DFT-r2SCAN predicts that ordered InAs0.5P0.5 in No. 115 has a r2SCAN electron-phonon coupling constant λ at a doping of 0.05 holes per atom of 0.183, a logarithmic average phonon frequency ω_log at 0.05 holes per atom in r2SCAN of 13.0 meV, a r2SCAN superconducting transition temperature from anisotropic theory with 0.05 holes per atom of 0.0 K and a superconducting T_c at 0.05 holes/atom (r2SCAN) of 0.0 K.
DFT-r2SCAN gives Hg3BeS4 in No. 121 a r2SCAN electron-phonon coupling constant λ at a doping of 0.05 holes per atom of 0.286, a logarithmic average phonon frequency ω_log at 0.05 holes per atom in r2SCAN of 11.2 meV, a r2SCAN superconducting transition temperature from anisotropic theory with 0.05 holes per atom of 0.0 K and a superconducting T_c at 0.05 holes/atom (r2SCAN) of 0.0 K.